DFT results

The model's only W atom bonded to seven W and two O in the electrode in a stack of m-HfO2(010) between two W(110) contacts (5.6 extra O/nm²) was studied in PBEsol on r2SCAN geometries (remark: atoms' shifts narrowly missed their lab check; one small model of the interface), where its initial-state W 4f core-level shift relative to the average line inside the electrode equals 0.40 eV. Within PBEsol on r2SCAN geometries, the model's only W atom bonded to eight W and one O in the electrode in a stack of orthorhombic Hf0.5Zr0.5O2 capacitor with W(001) electrodes and 6.0 excess oxygen atoms per nm² (remark: atoms' shifts narrowly missed their lab check; one small model of the interface; the stack has a lower, rebuilt form) is found to have an initial-state W 4f core-level shift relative to the average line inside the electrode of 0.23 eV.